{"formula": "brookite (TiO2)", "measured": "TiO2 (phase not stated): shear modulus = 111.5 GPa (ceramic, pore-free); TiO2 (tetragonal): Young's modulus = 287 GPa (293 K, polycrystal average from single-crystal data)", "xc": "r2SCAN+U", "rigidity modulus [GPa]": 92, "Young's modulus E [GPa]": 242}
{"formula": "LiMn2Pt5", "sg": "Cmmm, no. 65", "xc": "r2SCAN", "highest magnetic moment on any atom [μ_B]": 4.05, "magnetization [T]": 0.00, "absolute spin polarisation at the Fermi level [%]": 0.00, "FM stabilisation energy against the most favourable competing order [meV per magnetic atom]": -39}
{"formula": "Rb32ThTi7O32", "sg": "P1, no. 1", "xc": "r2SCANh", "net magnetization [Bohr magnetons per atom]": 0.00}
{"formula": "Zn16PdHf15O48", "sg": "R3", "case": "(01-12) surface", "xc": "r2SCAN", "remark": "may be polar", "surface energy σ [J m-2]": 1.46}
{"formula": "HgIn14Ge6S28", "sg": "P1, no. 1", "xc": "r2SCANh", "formation energy [eV per atom]": -0.57}
{"formula": "CsSi3P2", "sg": "Cmc21, no. 36", "xc": "r2SCAN+rVV10", "net magnetization [Bohr magnetons per atom]": 0.00}
{"formula": "YZr4O9", "sg": "P1, no. 1", "xc": "r2SCAN+rVV10", "remark": "the magnetic order is undecided", "highest magnetic moment on any atom [μ_B]": 0.16, "magnetization [T]": 0.07, "FM stabilisation energy against the most favourable competing order [meV per magnetic atom]": 0.0}
{"formula": "(As4S5)(S8)3", "sg": "P1, no. 1", "xc": "HSE06", "theoretical minimum direct energy gap [eV]": 3.36}
{"formula": "Al2GeTe2", "sg": "P-3m1, no. 164", "xc": "r2SCAN+rVV10", "formation energy [eV per atom]": -0.37}
{"formula": "GaSi2C4P", "sg": "I-42m, no. 121", "case": "(114) facet", "xc": "r2SCAN", "remark": "may be polar", "surface energy σ [J m-2]": 3.11}
{"formula": "Cu3Sc2IrO6", "sg": "C2/m", "xc": "r2SCAN+U", "volumetric mass density [g cm⁻³]": 6.38, "formation energy with respect to competing phases [meV per atom]": 84}
{"formula": "Y4C7", "sg": "P21/c, no. 14", "xc": "HSE06", "net magnetization [Bohr magnetons per atom]": 0.00}